First-principles data

Compound; Symmetry; System; Method; Result
Ag2CoSn; Pm, monoclinic; spin-polarized, FM; DFT-LDA; net spin moment 0.3 μ_B/atom
ReNiBi; F-43m, cubic; -; RPBE; "stiffness matrix element C12 88.16 GPa; stiffness matrix element C44 15.92 GPa; highest spin magnetic moment among all atomic sites 2.485 μ_B; VRH Poisson's ratio 0.405; longitudinal acoustic velocity (polycrystalline average) 3.382 km s⁻¹; transverse wave speed cT in a polycrystalline solid 1.351 km s⁻¹"